r2SCAN run on YPdGa2 (Cmcm, No. 63) finished: crystallographic density D_x = 7.58 g/cm^3, decomposition energy ΔE_d (compound minus competing phases) = -22 meV/atom, cohesive energy = 4.33 eV/atom, N(E_F) = 0.38 per eV per atom
r2SCAN+U run on K2WCl4 (P4/mmm) finished: calculated band-gap energy = 3.0 eV
r2SCAN+rVV10 run on Cs3Sc2Br9 (R3m, No. 160) finished: enthalpy of formation = -2.1 eV/atom
r2SCAN+rVV10 run on ordered CoTe0.5Se0.5 (P4mm, No. 99) finished: magnetization M = 0.0 μB/atom
HSE06 run on perovskite RbMnF3 (Pm-3m) finished: bulk modulus calculated with the HSE06 hybrid functional = 66 GPa, G_HSE06 = 32 GPa, modulus of elasticity (HSE06) = 82 GPa [observed: bulk modulus = 67.23 GPa (cubic perovskite, 295 K, adiabatic, from single-crystal elastic constants, ultrasonic pulse), shear modulus = 34.1 GPa (cubic perovskite, 295 K, Hill average of single-crystal elastic constants, ultrasonic pulse)]
r2SCAN+rVV10 run on CaRh2GaSi (I4mm, No. 107) finished: enthalpy of formation = -0.9 eV/atom
r2SCAN+U run on FeF4 (Cmcm, No. 63) finished: magnetization M = 0.0 μB/atom
HSE06 run on KLiSO4 (I-4, No. 82) finished: magnetization M = 0.0 μB/atom
HSE06 run on Li2BeF4 (Fd-3m, No. 227) finished: calculated direct band gap = 11.62 eV
r2SCAN run on MnIr2Al4 (R-3m, No. 166) finished: crystallographic density D_x = 8.71 g/cm^3, cohesive energy = 5.40 eV/atom, N(E_F) = 0.26 per eV per atom
HSE06+D3 run on Ta2CS2 (R-3m, No. 166) finished: enthalpy of formation = -1.1 eV/atom
r2SCAN+U run on NdAc3Fe4O12 (P42/mmc, No. 131) (remark: 4f moments left out) finished: magnetization M = 0.0 μB/atom
r2SCAN+rVV10 run on AlThTe3 (R-3, No. 148) finished: volume per atom = 36 Å^3/atom
r2SCAN+U fit to orders, Monte Carlo run on MnTeO3 (Pnma, No. 62), transition: Néel finished: Néel temperature from energy mapping = 47 K [observed: Néel temperature = 61 K (orthorhombic high-pressure form, MnSeO3 type)]
r2SCAN run on ZnNiPt2O6 (Cmmm, No. 65) finished: enthalpy of formation = -1.0 eV/atom
r2SCAN run on KRuO3 (P63/mmc, No. 194) finished: magnetization M = 0.0 μB/atom